CaCdPH (space group P63mc), (11-20) slab, 10.5 Å thin film | DFT-HSE06 | theoretical minimum direct band gap 2.128 eV